DFT results

According to HSE, Y2InP (space group R-3m) (remark: doubtful: it includes the strain energy of another functional's geometry) has a ΔH_f of -1.18 eV/atom.